Simulation summary

VCo2Zn (space group Fm-3m), transition: Néel by PBE force theorem, Monte Carlo → T_N (magnetic force theorem) 185 K
MnFePt2 (space group Pmmm), transition: Néel by PBE force theorem, Monte Carlo → T_N (magnetic force theorem) 947 K
CoAlBO4 (space group I-4), transition: Néel by PBE force theorem, Monte Carlo → T_N (magnetic force theorem) 26 K
Tl2MnPdF6 (space group P4/mmm), transition: Néel by PBE force theorem, Monte Carlo → T_N (magnetic force theorem) 551 K
SrVHO2 (space group P4/mmm), transition: Néel by PBE force theorem, Monte Carlo → T_N (magnetic force theorem) 258 K [experimental value: Néel temperature = 378 K]
KCuFe2O4 (space group P21), transition: Néel by PBE force theorem, Monte Carlo → T_N (magnetic force theorem) 1447 K
FeCrO3 (space group R3c), transition: Néel by PBE force theorem, Monte Carlo → T_N (magnetic force theorem) 909 K
MgMnCl4 (space group Fdd2), transition: Néel by PBE force theorem, Monte Carlo → T_N (magnetic force theorem) 114 K
K2MnPdF6 (space group P4/m), transition: Néel by PBE force theorem, Monte Carlo → T_N (magnetic force theorem) 553 K
ZrFeSb (space group Pnma), transition: Néel by PBE force theorem, Monte Carlo → T_N (magnetic force theorem) 355 K
TaFeSi (space group Pnma), transition: Néel by PBE force theorem, Monte Carlo → T_N (magnetic force theorem) 349 K
MnFe2Au (space group P4mm), transition: Néel by PBE force theorem, Monte Carlo → T_N (magnetic force theorem) 836 K
CsCoFeO4 (space group P312), transition: Néel by PBE force theorem, Monte Carlo → T_N (magnetic force theorem) 1817 K